Relaxed structures from a DFT study of N on O's site next to N on O's site in Al2O3 (R-3c)

They can include metastable forms, forms that only their symmetry keeps from distorting, and reference structures, such as a clean host or a free molecule. Many lattices were held, and may come from another functional. Learned potentials proposed many of the starting structures, and made any amorphous part.

A supercell with the defect (32 Al, 2 N and 46 O atoms, charge +1, net moment 1 μB), relaxed in r2SCAN:
80
Lattice="4.7596 8.2438 0 9.5191 0 0 4.7596 -2.7479 -8.6642" pbc="T T T"
Al 9.573 0.022 -8.452
Al 14.23 0.118 -8.444
Al 11.866 4.131 -8.414
Al 16.667 4.132 -8.431
O 7.93 -0.127 -7.681
O 14.984 1.602 -7.659
O 10.444 -1.377 -7.589
O 12.593 -0.088 -7.58
O 10.24 1.506 -7.582
O 8.051 2.737 -7.593
O 12.796 2.778 -7.578
O 10.222 4.043 -7.567
O 15.013 4.042 -7.595
O 12.602 5.624 -7.578
O 17.4 5.619 -7.573
N 5.557 -0.978 -7.113
Al 7.103 1.313 -6.833
Al 11.882 1.394 -6.734
Al 14.325 5.478 -6.744
Al 9.472 5.458 -6.634
Al 11.871 -1.372 -6.253
Al 9.477 2.71 -6.261
Al 14.271 2.737 -6.27
Al 7.25 -1.609 -6.168
N 6.071 -0.198 -6.01
O 8.831 -1.517 -5.39
O 11.142 0.103 -5.407
O 8.506 1.294 -5.426
O 13.327 1.363 -5.43
O 6.402 2.569 -5.408
O 11.129 2.604 -5.401
O 8.767 4.179 -5.39
O 13.541 4.223 -5.421
O 10.962 5.396 -5.37
O 15.725 5.475 -5.417
O 3.925 -1.573 -5.329
Al 4.687 -0.054 -4.602
Al 9.509 -0.011 -4.554
Al 7.12 4.118 -4.578
Al 11.899 4.06 -4.546
Al 11.876 1.355 -4.097
Al 14.285 5.479 -4.074
Al 7.195 1.47 -4.025
Al 9.507 5.457 -4.036
O 8.023 -0.001 -3.293
O 5.518 1.222 -3.337
O 12.626 2.838 -3.254
O 5.691 4.103 -3.263
O 10.25 6.974 -3.273
O 3.292 0.001 -3.248
O 10.225 1.256 -3.238
O 7.894 2.888 -3.221
O 10.45 4.104 -3.216
O 7.852 5.375 -3.221
O 12.634 5.376 -3.25
O 15.001 6.988 -3.224
Al 4.772 2.733 -2.442
Al 9.539 2.751 -2.382
Al 7.141 6.873 -2.403
Al 11.905 6.867 -2.412
Al 4.79 -0.019 -1.961
Al 9.532 0.013 -1.899
Al 7.139 4.146 -1.916
Al 11.913 4.139 -1.917
O 6.428 -0.1 -1.101
O 4.099 1.479 -1.15
O 6.239 2.75 -1.1
O 10.987 2.752 -1.064
O 4.056 4.016 -1.113
O 8.788 4.041 -1.089
O 6.4 5.638 -1.077
O 11.175 5.634 -1.103
O 8.587 6.901 -1.09
O 13.359 6.887 -1.087
O 1.643 -0.047 -1.018
O 8.816 1.502 -1.046
Al 2.508 1.431 -0.317
Al 9.516 5.552 -0.256
Al 7.152 1.375 -0.232
Al 4.747 5.508 -0.245

A supercell with the defect (32 Al, 2 N and 46 O atoms, charge +1, net moment 1 μB), relaxed in HSE06:
80
Lattice="4.7596 8.2438 0 9.5191 0 0 4.7596 -2.7479 -8.6642" pbc="T T T"
Al 9.573 0.023 -8.45
Al 14.228 0.119 -8.444
Al 11.865 4.132 -8.412
Al 16.667 4.132 -8.429
O 7.93 -0.127 -7.685
O 14.983 1.602 -7.659
O 10.444 -1.377 -7.588
O 12.59 -0.088 -7.58
O 10.239 1.507 -7.581
O 8.051 2.736 -7.593
O 12.796 2.779 -7.577
O 10.221 4.045 -7.566
O 15.014 4.041 -7.595
O 12.602 5.625 -7.577
O 17.398 5.619 -7.572
N 5.552 -0.973 -7.109
Al 7.103 1.31 -6.837
Al 11.882 1.395 -6.735
Al 14.327 5.477 -6.746
Al 9.47 5.462 -6.634
Al 11.871 -1.371 -6.252
Al 9.476 2.711 -6.261
Al 14.271 2.736 -6.268
Al 7.255 -1.616 -6.163
N 6.065 -0.21 -6.027
O 8.834 -1.517 -5.389
O 11.142 0.103 -5.406
O 8.503 1.292 -5.425
O 13.328 1.362 -5.429
O 6.402 2.567 -5.408
O 11.129 2.603 -5.401
O 8.767 4.18 -5.39
O 13.541 4.223 -5.421
O 10.961 5.395 -5.369
O 15.725 5.475 -5.416
O 3.922 -1.575 -5.325
Al 4.684 -0.056 -4.601
Al 9.51 -0.01 -4.553
Al 7.12 4.117 -4.58
Al 11.898 4.058 -4.547
Al 11.876 1.355 -4.096
Al 14.285 5.479 -4.072
Al 7.195 1.471 -4.023
Al 9.505 5.457 -4.033
O 8.022 -0.001 -3.293
O 5.518 1.22 -3.339
O 12.626 2.839 -3.255
O 5.691 4.103 -3.263
O 10.25 6.974 -3.273
O 3.292 0.001 -3.246
O 10.224 1.256 -3.237
O 7.894 2.889 -3.221
O 10.45 4.105 -3.216
O 7.851 5.374 -3.219
O 12.634 5.376 -3.25
O 15.001 6.989 -3.223
Al 4.772 2.732 -2.443
Al 9.539 2.751 -2.384
Al 7.141 6.873 -2.403
Al 11.905 6.867 -2.412
Al 4.791 -0.019 -1.959
Al 9.533 0.014 -1.896
Al 7.138 4.147 -1.914
Al 11.913 4.14 -1.916
O 4.101 1.479 -1.151
O 6.428 -0.1 -1.101
O 6.238 2.75 -1.099
O 10.987 2.753 -1.065
O 4.056 4.016 -1.114
O 8.788 4.041 -1.088
O 6.4 5.639 -1.076
O 11.176 5.635 -1.103
O 8.587 6.902 -1.089
O 13.359 6.888 -1.087
O 1.645 -0.045 -1.016
O 8.815 1.502 -1.046
Al 2.51 1.434 -0.32
Al 9.516 5.553 -0.256
Al 7.151 1.375 -0.232
Al 4.746 5.509 -0.245

A supercell with the defect (32 Al, 2 N and 46 O atoms, charge +1, net moment 1 μB), relaxed in PBEsol:
80
Lattice="4.7596 8.2438 0 9.5191 0 0 4.7596 -2.7479 -8.6642" pbc="T T T"
Al 14.24 0.11 -8.452
Al 9.571 0.018 -8.447
Al 11.865 4.127 -8.412
Al 16.667 4.131 -8.428
O 7.932 -0.136 -7.656
O 14.985 1.601 -7.667
O 10.448 -1.378 -7.587
O 12.6 -0.093 -7.58
O 10.241 1.505 -7.581
O 8.052 2.735 -7.592
O 12.799 2.774 -7.579
O 10.221 4.043 -7.564
O 15.013 4.036 -7.595
O 12.607 5.62 -7.582
O 17.398 5.619 -7.572
N 5.563 -0.99 -7.125
Al 7.101 1.317 -6.834
Al 11.885 1.391 -6.736
Al 14.326 5.476 -6.746
Al 9.479 5.476 -6.641
Al 9.479 2.714 -6.259
Al 14.272 2.737 -6.271
Al 7.26 -1.597 -6.179
Al 11.874 -1.374 -6.25
N 6.04 -0.191 -6.036
O 8.838 -1.514 -5.39
O 11.147 0.105 -5.408
O 8.504 1.293 -5.426
O 13.333 1.361 -5.428
O 6.403 2.562 -5.411
O 11.134 2.604 -5.401
O 8.772 4.183 -5.388
O 13.542 4.225 -5.423
O 10.966 5.409 -5.371
O 15.725 5.473 -5.416
O 3.92 -1.576 -5.318
Al 4.686 -0.06 -4.593
Al 9.514 -0.008 -4.557
Al 7.123 4.116 -4.581
Al 11.9 4.065 -4.551
Al 11.879 1.358 -4.093
Al 14.287 5.478 -4.071
Al 7.192 1.465 -4.024
Al 9.504 5.457 -4.036
O 8.023 -0.005 -3.294
O 5.514 1.219 -3.332
O 12.627 2.841 -3.253
O 5.691 4.1 -3.262
O 12.635 5.375 -3.25
O 10.248 6.975 -3.27
O 3.292 0.004 -3.241
O 10.224 1.255 -3.24
O 7.892 2.89 -3.224
O 10.453 4.106 -3.221
O 7.849 5.373 -3.219
O 15 6.99 -3.224
Al 4.771 2.73 -2.44
Al 9.539 2.752 -2.39
Al 7.139 6.874 -2.402
Al 11.903 6.865 -2.413
Al 4.786 -0.017 -1.95
Al 9.529 0.01 -1.899
Al 7.136 4.145 -1.914
Al 11.914 4.138 -1.917
O 6.428 -0.102 -1.099
O 4.092 1.481 -1.138
O 6.238 2.746 -1.099
O 10.987 2.755 -1.07
O 4.055 4.011 -1.107
O 8.789 4.039 -1.094
O 6.399 5.637 -1.076
O 11.175 5.634 -1.105
O 8.582 6.901 -1.087
O 13.357 6.885 -1.087
O 1.639 -0.051 -1.015
O 8.817 1.501 -1.05
Al 2.489 1.431 -0.301
Al 9.515 5.549 -0.262
Al 7.153 1.373 -0.234
Al 4.746 5.507 -0.244

A supercell with the defect (32 Al, 2 N and 46 O atoms, charge +1, net moment 1 μB), relaxed in RPBE:
80
Lattice="4.7596 8.2438 0 9.5191 0 0 4.7596 -2.7479 -8.6642" pbc="T T T"
Al 9.572 0.019 -8.449
Al 14.24 0.111 -8.45
Al 11.864 4.129 -8.412
Al 16.667 4.131 -8.429
O 7.934 -0.132 -7.658
O 14.988 1.6 -7.666
O 10.444 -1.377 -7.588
O 12.602 -0.089 -7.58
O 10.243 1.503 -7.581
O 8.048 2.736 -7.592
O 12.795 2.775 -7.579
O 10.223 4.048 -7.565
O 15.016 4.042 -7.596
O 12.607 5.618 -7.58
O 17.403 5.616 -7.574
N 5.563 -0.991 -7.127
Al 7.102 1.316 -6.833
Al 11.885 1.392 -6.736
Al 14.325 5.477 -6.746
Al 9.48 5.475 -6.641
Al 11.873 -1.374 -6.251
Al 9.479 2.714 -6.259
Al 14.272 2.738 -6.271
Al 7.258 -1.596 -6.174
N 6.051 -0.19 -6.022
O 8.836 -1.509 -5.39
O 11.144 0.102 -5.409
O 8.508 1.293 -5.428
O 13.336 1.363 -5.429
O 6.401 2.566 -5.411
O 11.13 2.607 -5.401
O 8.77 4.179 -5.389
O 13.54 4.222 -5.423
O 10.969 5.406 -5.37
O 15.729 5.473 -5.416
O 3.918 -1.572 -5.32
Al 4.689 -0.058 -4.596
Al 9.513 -0.007 -4.556
Al 7.122 4.115 -4.581
Al 11.901 4.064 -4.55
Al 11.878 1.357 -4.093
Al 14.287 5.479 -4.072
Al 7.191 1.464 -4.028
Al 9.505 5.456 -4.036
O 8.017 -0.006 -3.298
O 5.516 1.222 -3.335
O 12.628 2.836 -3.253
O 5.687 4.1 -3.262
O 12.637 5.378 -3.251
O 10.251 6.972 -3.273
O 3.287 0.004 -3.241
O 10.225 1.258 -3.24
O 7.894 2.884 -3.224
O 10.449 4.105 -3.219
O 7.851 5.376 -3.219
O 15.003 6.986 -3.224
Al 4.771 2.729 -2.441
Al 9.538 2.751 -2.388
Al 7.139 6.873 -2.402
Al 11.903 6.865 -2.415
Al 4.787 -0.017 -1.953
Al 9.53 0.01 -1.898
Al 7.136 4.145 -1.915
Al 11.914 4.137 -1.916
O 6.426 -0.097 -1.101
O 4.091 1.477 -1.139
O 6.242 2.746 -1.1
O 10.991 2.754 -1.066
O 4.053 4.015 -1.108
O 8.786 4.042 -1.093
O 6.397 5.634 -1.076
O 11.173 5.631 -1.106
O 8.586 6.901 -1.088
O 13.36 6.885 -1.089
O 1.636 -0.045 -1.012
O 8.816 1.497 -1.047
Al 2.491 1.431 -0.3
Al 9.514 5.55 -0.262
Al 7.154 1.373 -0.234
Al 4.746 5.507 -0.244
